{"formula": "Pt(CH3)2(CO)2 adsorbed on Si-terminated PtSi(011) (axes b < a < c)", "xc": "detailed balance with unit sticking on rev-vdW-DF2", "remark": "this method missed its lab check on binding energies", "log10 of the desorption rate constant in s⁻¹ (200 °C)": 4.1, "log10 of the desorption rate constant in s⁻¹ (300 °C)": 6.4, "log10 of the desorption rate constant in s⁻¹ (400 °C)": 8.0}
{"formula": "SiF4/NbSi2(10-12) (Si-terminated)", "xc": "detailed balance with unit sticking on r2SCAN+rVV10//rev-vdW-DF2", "remark": "the same calculation in rev-vdW-DF2 missed its lab check on binding energies", "log10 of the desorption rate constant in s⁻¹ (200 °C)": 12.5, "log10 of the desorption rate constant in s⁻¹ (300 °C)": 12.8, "log10 of the desorption rate constant in s⁻¹ (400 °C)": 13.0}
{"formula": "Al(CH3)Cl2 on the mixed aluminum/rhodium-terminated RhAl (110) surface", "xc": "detailed balance with unit sticking on RPBE//rev-vdW-DF2", "remark": "the same calculation in rev-vdW-DF2 missed its lab check on binding energies; some starts fell apart, so it may be short-lived", "log10 of the desorption rate constant in s⁻¹ (200 °C)": 9.4, "log10 of the desorption rate constant in s⁻¹ (300 °C)": 10.7, "log10 of the desorption rate constant in s⁻¹ (400 °C)": 11.5}
{"formula": "HBr/Al3Ti(110) (Al-terminated)", "xc": "detailed balance with unit sticking on rev-vdW-DF2", "remark": "this method missed its lab check on binding energies", "log10 of the desorption rate constant in s⁻¹ (200 °C)": 11.5, "log10 of the desorption rate constant in s⁻¹ (300 °C)": 11.9, "log10 of the desorption rate constant in s⁻¹ (400 °C)": 12.2}